{"formula": "clean C54-TiSi₂(001) slab", "case": "surface Ti atom (bonded to 7 Si, and to F of the adsorbate; 0.1 Å above the adsorbate-free surface's top heavy atom; one of 3 alike) beside reacted WF6 (split into F4W (on Si and Ti), F (on Si and Ti) and F (on Ti)), 0.64 nm⁻² coverage", "xc": "r²SCAN+rVV10", "remark": "the thin slab distorts; the surface is metastable, as it has a lower form; other products may be lower", "shortest Ti–Si bond [angstrom]": 2.64, "largest bond length d(Ti–Si) [angstrom]": 2.85, "d(Ti–F_ads) [angstrom]": 1.79}